hexagonal Ta2CuC (space group P6_3/mmc) by r2SCAN meta-GGA => density 13.22 g/cm³, cohesive energy 7.15 eV/atom, states at Fermi level 0.517 per eV per atom
cubic Sc4CO3 (space group Pm-3m) by r2SCAN meta-GGA => density 4.37 g/cm³, energy above competing phases 28 meV/atom, cohesive energy 6.72 eV/atom, states at Fermi level 0.29 per eV per atom
rhombohedral ordered Mg0.75Cd0.25Te2 (space group R-3) by HSEsol => theoretical least direct gap 1.64 eV, theoretical band gap with spin-orbit coupling 1.37 eV, density 5.79 g/cm³, energy above competing phases 15 meV/atom
hexagonal ScAlCO (space group P6_3mc) by HSE06 hybrid DFT => complexity factor of the electrons in HSE06 5.4, electron mass in HSE06, in the lightest direction 0.44 mₑ, electron mass in HSE06, in the heaviest direction 2.27 mₑ, least vertical distance from the electrons' band to the next, near its edge, in HSE06 0.06 eV, assured complexity factor of the electrons in HSE06 5.4, assured density-of-states mass of the electrons in HSE06 1.85 mₑ
CuPt-ordered In0.5Ga0.5P by strained cells' levels (r2SCAN, without spin-orbit coupling) => electrons' deformation potential 5.9 eV
monoclinic BiSbOSe2 (space group C2/m) by HSE06+D3, of the electrons alone, at long wavelengths => birefringence 0.430, refractive index 3.257
cubic RbCuTeS3 (space group P2_13) by r2SCAN+rVV10 => volume 30.2 Å³ per atom
cubic HfNi3 (space group Pm-3m) by r2SCAN meta-GGA => volume 12.6 Å³ per atom